Simulation summary

Task: estimate the DFT (LDA) result for MgSr2P2 (space group Cmc21).
Answer: calculated band gap 1.17 eV

Q: What does DFT-PBEsol give for MoNbTi3Si3 (space group P4mm)?
A: The formation energy is -0.41 eV per atom.

Task: estimate the DFT-r2SCAN result for Pt2B (space group P63/mmc) ((0001) biaxial strain, ε∥ = +2.25%, ε⊥ = 0).
Answer: calculated band gap 0.00 eV

Task: estimate the DFT-HSE06 result for BiCu2Hg (space group Pmmn).
Answer: lowest optical phonon at the zone centre (negative if imaginary) 25.49 cm⁻¹

Task: estimate the rev-vdW-DF2 result for Au2InSb (space group Pm) ([010] axis strained uniaxially by +0.75%).
Answer: density of states within about 0.2 eV of the Fermi level 0.411 states/eV per atom, mean Fermi velocity 8.717 10⁵ m/s, energy relative to the unstrained cell 0.223 meV/atom and uniaxial stress, positive in tension 0.317 GPa

Task: estimate the DFT-HSE06 result for RbYO2 (space group R-3m).
Answer: density 4.403 g/cm³, mean distance to the nearest neighbour 2.367 Å, lattice constant a 3.507 Å, lattice constant c 21.93 Å and mean distance from the Rb site to its 2 nearest neighbours 2.550 Å
Experimentally, it has a = 3.48, c = 19.5 Å (α-NaFeO2 type).

Task: estimate the DFT-PBEsol result for Mg4GeSiO8 (space group P3m1).
Answer: mean electron effective mass 0.41 electron masses

Q: What does DFT-HSE06 give for Au3In4 (space group Cmmm) (remark: doubtful: it includes the strain energy of another functional's geometry)?
A: The formation energy is -0.16 eV per atom.

Q: What does r2SCAN-L give for Sr4GeTeI2 (space group P2/m) ([100] axis strained uniaxially by -3%)?
A: The volume is 37.9 Å³ per atom.

Task: estimate the rev-vdW-DF2 result for gray selenium (under biaxial strain of +4.5% in the (0001) plane).
Answer: lowest optical phonon at the zone centre (negative if imaginary) 110.3 cm⁻¹ and lattice thermal conductivity along the c axis at 300 K 3.410 W/(m K)
When unstrained Se (A8, P3121) is measured, the thermal conductivity is 4.52 W/(m K) (along c).

Q: What does rMS-RPBEl give for TlPdMg4 (space group I422)?
A: The density of states within about 0.2 eV of the Fermi level is 0.358 states/eV per atom.

Q: What does WC give for Al3PAsSb (space group C222) (remark: doubtful: it includes the strain energy of another functional's geometry)?
A: The formation energy is -0.36 eV per atom.

Q: What does DFT-r2SCAN give for CaNbO3 (space group R3c)?
A: The formation energy is -3.04 eV per atom.

Q: What does PET-OMAD-S (machine-learned potential) give for calcium nitride (Ca3N2) (space group P63/mmc)?
A: The elastic constant C44 is 42.51 GPa, the Poisson's ratio (Hill average) is 0.301, the longitudinal speed of sound in a polycrystal is 6.545 km/s, the transverse speed of sound in a polycrystal is 3.491 km/s and the elastic Debye temperature is 438.4 K.

Q: What does DFT-r2SCAN give for TiCr2CN2 (space group P3m1)?
A: The net magnetic moment is 0.11 μB per atom.

Task: estimate the AM05 result for Au2LiSi (space group Fm-3m).
Answer: bulk modulus 112 GPa